DFT results

Task: estimate the RPBE at r2SCAN's lattice result for a defect pair of a substitutional boron atom and an interstitial chromium atom (B_Si–Cr_i) in Si (trigonal C_3v center, charge q = 0) (remark: further local modes may be missing).
Answer: smallest bond length r(B–Si) at the defect centre (64-site cell, one-point Brillouin-zone sampling) 2.064 angstrom